First-principles data

revPBE gives monoclinic Zr2TaTiSi8 (Cm, No. 8) (remark: doubtful: it includes the strain energy of another functional's geometry) an enthalpy of mixing ΔH_mix from the Amm2 end members ZrTiSi4 and ZrTaSi4 of -4.422 meV per atom.